Simulation summary

Within GGA-PBEsol, SrNiCuSi in R3m, No. 160 is found to have a density of states within about 0.2 eV of the Fermi level of 0.456 states/eV per atom, a mean Fermi velocity of 5.616 10⁵ m/s, a shear modulus (Hill average) of 36.90 GPa, a Young's modulus (Hill average) of 95.62 GPa, an elastic constant C11 of 190.4 GPa and an elastic constant C12 of 64.86 GPa.
Li$_5$PbNb$_2$O$_8$ in P2, No. 3 (two solute atoms near each other) was studied in rVV10 (remark: doubtful: the moment doesn't fit the electron count, so bands are partly filled on this k-mesh), where its calculated widest gap near the Fermi level equals 1.851 eV and its calculated gap between filled and empty levels equals 0.000 eV.
Experiment gives MgY2S4 (monoclinic) a band gap of 2.38 eV. MgY$_2$S$_4$ in Cmc2$_1$, No. 36 was studied in DFT-LDA, where its calculated widest gap near the Fermi level equals 1.094 eV and its calculated gap between filled and empty levels equals 1.094 eV.
Pd$_5$PtGe$_8$ in P2/m, No. 10 was studied in GGA-PBEsol, where its density of states within about 0.4 eV of the Fermi level equals 0.361 states/eV per atom and its energy of mixing from Pt3Ge4 and Pd3Ge4 in the R-3m structure equals -2.357 meV/atom.
The (10-10) surface of Sc6PtTe2 in P-62m (13.4 Å film) was studied in DFT-LDA, where its calculated band gap equals 0.00 eV.
$\mathrm{Te_{S}}$ in ordered Mg$_{0.75}$Cd$_{0.25}$S in P$\bar{4}$3m, No. 215 (1 of 16 replaced) was studied in r²SCAN, where its lattice constant a equals 5.760 Å, its mean distance from the doped site to its 4 nearest neighbours equals 2.735 Å and its change in volume per atom equals 2.421 %.
Within GGA-PBEsol, ordered Mg$_{0.2}$Zn$_{0.8}$S$_{0.8}$Se$_{0.2}$ in Imm2, No. 44 is found to have a volume of 20.5 Å³/atom.
$\mathrm{In_{Al}}$ (site 1 of 6) in ordered AlAs$_{0.5}$Sb$_{0.5}$ in Pm, No. 6 (1 of 12 replaced) was studied in optB88-vdW (remark: doubtful: it includes the strain energy of another functional's geometry), where its substitution energy equals 0.69 eV.
A neutral vacancy on the Se sublattice (site 4 of 4) in WTiMo2Se8 in Imm2 (24-atom cell) was studied in optB88-vdW, where its density of states within about 0.4 eV of the Fermi level equals 0.219 states/eV per atom.
Within vdW-DF-cx, $\mathrm{Au_{Ir}}$ (10-fold site) in ZrIrSn in P$\bar{6}$2c, No. 190 (1 of 12 replaced) is found to have a density of states within about 0.4 eV of the Fermi level of 0.361 states/eV per atom.
Within r²SCAN, Mg2RhAu in Fm-3m is found to have a density of states within about 0.4 eV of the Fermi level of 0.369 states/eV per atom.
Within PET-MAD-S 1.6 (machine-learned potential), a neutral Cd-on-Zn antisite (site 3 of 5) in CdZn5SeTe5 in Cm (36-atom cell, from the pure elements) is found to have a formation energy of 0.19 eV.
LaPt4Al3 in C2/m was studied in r²SCAN, where its density of states within about 0.4 eV of the Fermi level equals 0.269 states/eV per atom.
Within DFT-LDA, ZrNbO$_4$ in C2/m, No. 12 (remark: doubtful: it includes the strain energy of another functional's geometry) is found to have a formation energy of -3.22 eV/atom.
A neutral In vacancy (site 5 of 6) in In6NPAs4 in Pm (24-atom cell, from the pure elements) was studied in PET-OMat-S (machine-learned potential), where its formation energy equals 2.15 eV.
Ti$_5$As$_2$S in Pbam, No. 55 was studied in PET-MAD-S 1.6 (machine-learned potential), where its lowest optical phonon at the zone centre (negative if imaginary) equals 88.69 cm⁻¹.
Tl5Cl3Br2 in C2/m was studied in r²SCAN, where its calculated widest gap near the Fermi level equals 2.611 eV and its calculated gap between filled and empty levels equals 2.611 eV.
Within HSE, Pb substituting for Ga in NaIn2GaF6 in Fm-3m (1 in 4) is found to have a substitution energy of 3.23 eV.
Within HSE, the (001) surface of Ba2PbF6 in Immm (6.4 Å film) is found to have an electron affinity of 0.47 eV.
Within r²SCAN+SOC, the (10-10) surface of MgYAl in P63/mmc (17.4 Å film) is found to have a work function of 3.55 eV.
The (10-10) surface of WCo in P63/mmc (12.4 Å film) was studied in vdW-DF3-opt2 (remark: doubtful: it includes the strain energy of another functional's geometry), where its surface energy equals 3.47 J/m2.
Within r²SCAN, Cd$_2$HgS$_2$Se in Imm2, No. 44 is found to have a volume of 26.7 Å³/atom.
Cs4MgAsP in R3m was studied in r²SCAN+D3(BJ) (remark: doubtful: it includes the strain energy of another functional's geometry), where its energy of mixing from Cs4MgAs2 and Cs4MgP2 in the R-3m structure equals 0.625 meV/atom.
$\mathrm{Vac_{O}}^{×}$ (2-fold site) in BaCa$_2$As$_2$O$_8$ in R$\bar{3}$, No. 148 (26 atoms per supercell, pure elements as reference) was studied in GGA-PBEsol, where its formation energy equals 2.58 eV.